DFT results

* Al7Te8I5 [P1]: r²SCAN+rVV10 formation enthalpy -0.60 eV per atom
* RaTa18Mo16As4 [P4/mmm]: r²SCAN+rVV10 crystal density 12.69 g/cc, energy above the convex hull of competing phases 26 meV atom⁻¹, cohesive energy of the solid 6.97 eV per atom, electronic DOS g(E_F) 0.55 per eV per atom